{"compound": "ScVF₆", "space_group": "No. 225", "system": "neutral antisite vanadium on the Sc sublattice, 32-atom supercell", "method": "DFT-r2SCAN", "mean outward shift of the defect site's first shell of neighbours [Å]": -0.014, "largest shift of a host atom [Å]": 0.014}